Computed values

Within r2SCAN+rVV10, the etch step (*O)3Si(CH3) + HF(g) + NH3(g) → (*O)3SiF + CH4(g) + NH3(g) (HF replacing CH3, with NH3 as the proton's relay) on SiO2 (amorphous, Si-CH3 coverage 4.1 nm⁻²) (at the Si that starts bonded to O at 1.61, O at 1.64, O at 1.66 and C at 1.84 Å, whose 1.84 Å bond breaks, 1.45 nm² cell) (remark: this method missed its lab check on barriers; a higher saddle may lie on the way; may include the release of crowding strain; one patch of a glass that a learned potential made; one site of one small amorphous model; the saddle covers only a later part of the step; the saddle covers only part of the step) is found to have an E(TS) − E(adsorbed products) of 2.51 eV.